According to HSE06 ΔSCF on r2SCAN geometries, the nearest metal to an H on metal at an O vacancy holding two H (charge +2) in amorphous InGaZnO_x (In/Ga/Zn molar ratio 1/3/2) (remark: not checked against measurements; a learned potential made the glass; some sites include a lasting rearrangement of the glass) has a scatter (1σ) of the core-level Ga 2p binding-energy shift (over 6 sites where that is Ga) of 0.48 eV.